According to GGA-PBEsol, a neutral Pb vacancy (site 1 of 2) in NaScPb2O6 (R3) (30-atom cell, from the pure elements) has a defect formation energy of 8.13 eV.

At the GGA-PBEsol level, a slab cut parallel to the (101) plane of intermetallic BaSr2In3 (roughly 8 Å in thickness, a {310} face of the cubic parent, outermost indium substituted with gallium) shows a mean distance to the nearest neighbour of 3.277 Å, a height between the outermost atoms of 6.124 Å and a distance from a replaced site to the nearest atom of the rest of the film of 2.941 Å.

According to HSE06, a (111)-oriented surface of zirconium indium nitride (Zr6In2N) (Fm-3m) (10.3 Å thin film) has a work function of 4.10 eV.

At the HISS level, intermetallic Pt2In3 (C2/m) shows a calculated band gap of 0.00 eV.

At the GGA-PBEsol level, a neutral vacant nickel site in intermetallic TaNi2Al3 (P4/mmm) (24 atoms per supercell) shows a density of states within about 0.4 eV of the Fermi level of 0.370 states/eV per atom.

According to HISS+SOC, intermetallic ZrAuGa (110) (F-43m) (8.8 Å thin film) (remark: doubtful: so small a gap may close between the k-points) has a calculated band gap of 0.05 eV.

According to r²SCAN, intermetallic Ba4Ca8AlPb3 (Cm) has a calculated band gap of 0.00 eV.

At the HSE06 level, Ti6BP2 (P-62m) shows a density of states within about 0.4 eV of the Fermi level of 0.282 states/eV per atom.

According to r²SCAN, a palladium substitutional on copper in barium copper oxide (Ba2CuO3) (Immm) (1-in-5 replacement) has a lattice constant a of 3.810 Å, a lattice constant b of 4.115 Å, a lattice constant c of 13.11 Å, a mean distance from the doped site to its 4 nearest neighbours of 2.069 Å and a change in volume per atom of 0.649 %.

At the HSE06 level, intermetallic La5Ag3 (110) (P4/mmm) (5.3 Å thin film) shows a calculated band gap of 0.00 eV.

According to LDA, a neutral vacant barium site (14-fold site) in intermetallic Ba4CaAl5Sn (P-6m2) (33 atoms per supercell) has a density of states within about 0.4 eV of the Fermi level of 0.482 states/eV per atom.

According to PET-MAD-S 1.6 (machine-learned potential), strontium calcium chromium oxide (SrCaCr2O8) (I-4m2) has a shear modulus (Hill average) of 26.01 GPa, a Young's modulus (Hill average) of 69.56 GPa, an elastic constant C11 of 136.4 GPa, an elastic constant C12 of 21.14 GPa, an elastic constant C13 of 40.43 GPa and an elastic constant C33 of 172.1 GPa.

At the optPBE-vdW level, a lithium substitutional on copper in intermetallic TiNb3Co7Cu (R3m) (1-in-4 replacement) (remark: doubtful: it includes the strain energy of another functional's geometry) shows a substitution energy of 0.42 eV.

At the MACE-MPA-0+D3(BJ) (machine-learned potential) level, Se substituting for Bi (site 3 of 4) in BiBr (P-1) (1 in 16) shows a substitution energy of -0.38 eV.

According to r²SCAN, a boron substitutional on nitrogen in SnTi4SiN2 (P-6m2) (1-in-8 replacement) has a substitution energy of 2.14 eV.

According to r²SCAN, neutral interstitial hydrogen in rock-salt potassium hydride (K-rich limit, 32-atom supercell) has a defect formation energy of 1.99 eV.